At the HSE06 on r2SCAN geometries level, an O atom (of a hydroxyl; neighbours Zn at 2.03 Å (which has 4 O), Zn at 2.05 Å (4 O), In at 2.15 Å (5 O); H at 0.969 Å; 0.97 Å from the defect) at an O vacancy holding two H (charge +2; as one H on metal and a hydroxyl; the missing O was bonded to 2 Ga and 1 Zn; nearest metals Ga at 1.8 Å, Zn at 2.0 Å, Ga at 2.7 Å, Zn at 3.1 Å and Zn at 3.6 Å) in amorphous InGaZnO4 of low density (5.24 g/cm³) (remark: such values missed their lab check; a learned potential made the glass) shows a ¹⁷O quadrupole coupling C_Q (eQV_zz/h) of -6.19 MHz and an asymmetry parameter η of the electric field gradient tensor of 0.51.